GaN (P63mc) with Te on 1.39% of the N sites (6.1×10²⁰ cm⁻³), periodic array of neutral dopants, at the undoped r2SCAN lattice, no spin-orbit coupling by LAK on r²SCAN geometries (remark: the same calculation in HSE06 missed its lab check) -> m*_opt ∥ c (undoped host, rigid bands, same n) 0.346 mₑ, optical effective mass normal to c of the undoped host at the same electron density in the rigid-band approximation 0.388 mₑ
SiO₂/GaN(1-100) interface with a nearby nitrogen vacancy, d_int = 0.6 Å in GaN (interface #2), 1NN shell: 3 Ga, 1 Si by HSE06 (remark: one site in one model; a metastable level; the defect moves or rebonds away from this site; includes a wider rearrangement of the stack; not converged with the cell's size; this method missed its lab check) -> +3/+2 CTL relative to the GaN VBM 1.61 eV, energy from the +3/+2 defect transition level up to the GaN CBM 1.60 eV, (+3/+2) charge transition level above the a-SiO₂ VBM 2.88 eV, Ec − E(+3/+2), amorphous SiO₂ 4.59 eV, +2/+1 CTL relative to the GaN VBM 1.02 eV, energy from the +2/+1 defect transition level up to the GaN CBM 2.19 eV
amorphous In-Ga-Zn oxide (In:Ga:Zn = 1:1:2), Ga atom (bonded to 6 O; 3.80 Å from the defect) at interstitial H (charge +1; as a hydroxyl; nearest metals Zn at 2.2 Å, Zn at 2.5 Å, In at 2.6 Å, In at 2.8 Å and In at 2.8 Å) by LAK on r²SCAN geometries (remark: such values missed their lab check; a learned potential made the glass) -> C_Q (e²qQ/h) of ⁷¹Ga -12.2 MHz
amorphous InGaZnO₄ (a-InGaZnO₄), In atom (bonded to 5 O and 1 H; to 6 O without the defect; 2.06 Å from the defect) (the higher in shift of 2 such) at an O vacancy holding two H (charge 0; as two H on metals; the missing O was bonded to 3 In and 1 Ga; nearest metals Ga at 1.7 Å, In at 2.1 Å, In at 2.3 Å, In at 2.6 Å and Zn at 3.4 Å) by r2SCAN (remark: not checked against measurements; a learned potential made the glass; with the core hole its sign may differ) -> In 1s XPS binding energy shift (initial-state approximation) referenced to the mean of all In sites in the defect-free film 0.37 eV, In 1s binding energy shift without final-state effects, relative to the same atom in the absence of the defect 0.49 eV
solid Ti(C5Me5)2(NH2), molecular crystal, space group P21/c, 4 formula units per primitive cell by r²SCAN-D4//rev-vdW-DF2 (remark: the same calculation in rev-vdW-DF2 missed its lab check on differences between like compounds) -> ΔE_sub (static, no vibrations) 103.8 kJ/mol, ΔH_sub(298 K) estimated as ΔE_static − 2RT 98.9 kJ/mol, D4 dispersion contribution to the static sublimation energy 71.4 kJ/mol
bare C54-TiSi2(001), reaction HfCl4 → HfCl3* + Cl* at a full inhibitor layer of bis(dimethylamino)dimethylsilane (bound by SiMe2(NMe2)2 → SiC4H12N* + C2H6N*; 1.3 per nm²), 1.57 nm² cell, gas at 10 Pa by transition-state theory on rev-vdW-DF2//r²SCAN+rVV10 (remark: not checked against measurements; from a constrained structure, not a true saddle; other bonds change too; the rate leaves out the wait in a deeper state, so may be far too fast; the slab has a lower form; the top may be a constrained point on the way into the layer; with estimated vibrations) -> log10(r_net / s⁻¹) per site at 150 °C, competing reactions neglected 0.1, log10(r_net / s⁻¹) per site at 250 °C, competing reactions neglected 0.0, log10(r_net / s⁻¹) per site at 350 °C, competing reactions neglected 0.0
OH adsorbate on Mo₃Si(110), Si-terminated by RPBE//rev-vdW-DF2 (remark: the same calculation in rev-vdW-DF2 missed its lab check) -> formation energy ΔEf with respect to gaseous H₂O and H₂ -0.53 eV
gas-phase silyl group transfer between RuCl₂(CO)₃ and SiH₄ producing Ru(SiH₃)Cl(CO)₃ and HCl by PBE0-D3(BJ)//ωB97X-D3(BJ) (remark: not checked against measurements) -> ΔH_rxn at 298 K -37.4 kJ/mol
the reaction MoO(OH)Br2* + H* → MoOBr2* + H2O* on Mo(110) by rev-vdW-DF2 (remark: this method puts whole depositions too far uphill) -> ΔrE for separately adsorbed species 1.42 eV
sphalerite (zinc(II) sulfide), As replacing S by HSE06 (remark: a charge may not be stable; not checked against measurements) -> highest stable charge state 2 e
c-[CCHCHCHCHCH]* + O* → c-[CCCHCHCHCH]* + OH* on Ir(111) by harmonic transition-state theory on RPBE//rev-vdW-DF2 -> log10 of the forward rate constant in site⁻¹ s⁻¹ at 200 °C and unit coverages -2.4, log10 of the forward rate constant in site⁻¹ s⁻¹ at 300 °C and unit coverages 0.4, log10 of the forward rate constant in site⁻¹ s⁻¹ at 400 °C and unit coverages 2.4, base-10 logarithm of the per-site reverse rate constant in s⁻¹ at 300 °C and unit coverages -1.6
electron-impact cracking of ZrOI₂ gas to ZrI₂⁺ + O + 2e⁻ by ωB97M-V//ωB97X-D3(BJ) (remark: not checked against measurements) -> thermodynamic threshold energy at 0 K 14.64 eV